First-principles data

Within r²SCAN+U, Cs4NiO2Br3 in C2/m is found to have a maximum local magnetic moment of 0.79 μ_B, a magnetization of 0.00 T and an E(lowest non-FM order) − E(FM) of -1 meV per magnetic atom. K2Si2O5 in I213 was studied in r²SCAN, where its ρ_calc equals 2.44 g/cm^3, its energy relative to competing phases equals 80 meV atom⁻¹ and its cohesive energy (E_coh) equals 5.46 eV atom⁻¹. Measurements on K2Si2O5 (phase not stated) find a density of 2.456 g/cm³ (298 K). Be6B2C3 in P-3m1 was studied in r²SCAN, where its atomic volume equals 6.7 Å3/atom. Within r²SCAN+U, NiAlCrO4 in P21 is found to have an atomic volume of 9.9 Å3/atom.